- rhombohedral RbTmO2(10-14) on an orthorhombic LaScO3(111) substrate, lattice match 2: r2SCAN+rVV10 work of separation W_sep 1.07 J/m^2, minimum distance across the interface d_min 2.10 angstrom, interface dipole potential step ΔV -0.880 eV
- hexagonal Mg(0001) on a tetragonal V3B2(100) substrate, lattice match 2: r2SCAN+rVV10 work of separation W_sep 2.92 J/m^2, minimum distance across the interface d_min 2.45 angstrom, contact potential difference V_CPD -0.398 eV
- half-Heusler YNiSb(100) on a monoclinic TaON(11-1) substrate: r2SCAN+rVV10 work of separation W_sep 1.65 J/m^2, minimum distance across the interface d_min 1.92 angstrom, interface dipole potential step ΔV -0.714 eV
- tetragonal Ir3Si(001) on a fcc Cu(100) substrate, lattice match 2: r2SCAN+rVV10 work of separation W_sep 4.26 J/m^2, minimum distance across the interface d_min 2.46 angstrom, contact potential difference V_CPD 0.710 eV
- rhombohedral KLaTe2(01-12) on a cubic BaSnO3(110) substrate: r2SCAN+rVV10 work of separation W_sep 1.42 J/m^2, minimum distance across the interface d_min 2.24 angstrom, interface dipole potential step ΔV 1.57 eV
- P4/nmm BiOF(001) on Fm-3m MgS(100), fit 2: r2SCAN+rVV10 work of separation W_sep 0.529 J/m^2, minimum distance across the interface d_min 2.11 angstrom, interface dipole potential step ΔV -0.983 eV
- monoclinic LuNbO4(010) on a β-NaN3(01-12) substrate: r2SCAN+rVV10 work of separation W_sep 0.660 J/m^2, minimum distance across the interface d_min 2.27 angstrom, interface dipole potential step ΔV 1.44 eV
- cubic V3Sb(100) on a hexagonal Nb3Te4(10-10) substrate: r2SCAN+rVV10 work of separation W_sep 1.94 J/m^2, minimum distance across the interface d_min 2.50 angstrom